DFT results

Task: estimate the HSEsol result for Sc2InN3 (space group I4/mmm, tetragonal) (uniaxially strained by +1.5% along [110]).
Answer: calculated E_gap 1.56 eV